DFT results

PBE predicts that Pb2Hg2S3Se in P3m1 (at p = 4.5 GPa) has an electron effective mass m* of 0.16 m₀. r²SCAN gives glaserite-type K3NaSe2O8 a lowest zone-centre optic mode frequency (negative when imaginary) of 36.87 cm^-1, a one-third of the trace of the high-frequency dielectric tensor of 2.430, a direction-averaged n(0) of 1.559 and a birefringence Δn (ne − no) of 0.020.